DFT results

crystal & symmetry & functional & C44 [GPa] & isotropic Poisson ratio (VRH) & longitudinal wave speed c$_{L}$ in a polycrystal [km s⁻¹] & speed of sound (shear waves, polycrystal) [km s⁻¹] & Debye temperature Θ$_{D}$ from the average sound velocity [K] \\
\hline
NaAg$_{2}$TlCl$_{6}$ & R3 & PET-OMat-S (machine-learned potential) & 4.86 & 0.415 & 2.835 & 1.079 & 123.0 \\